Calculated properties

formula & space group & functional & result \\
\hline
hexagonal La$_5$Pb$_3$ & #193 & r²SCAN & volume per atom 35.6 Å³ per atom \\
Sr3Bi4 & Fdd2 & SevenNet-0 (machine-learned potential) & softest optical mode frequency at q = 0 (negative if unstable) 17.65 cm^-1 \\